- 3-atom rhenium nucleus on the clean ZrN(100) surface, lowest flat-lying form: r2SCAN+rVV10 shortest Re-Re distance within the cluster 2.46 Å, shortest distance to a surface N atom 1.94 Å, net Bader charge on the cluster -1.15 e, net Hirshfeld spin moment on the cluster 0.0 μB, adhesion energy against the free cluster frozen in this shape (positive if bound) 10.59 eV
- 6-atom rhenium nucleus on the clean GaAs(110) surface, lowest flat-lying form: r2SCAN+rVV10 (remark: the flat form isn't level) shortest Re-Re distance within the cluster 2.34 Å, shortest distance to a surface As atom 2.46 Å, net Bader charge on the cluster 0.55 e, net Hirshfeld spin moment on the cluster 1.5 μB, adhesion energy against the free cluster frozen in this shape (positive if bound) 9.85 eV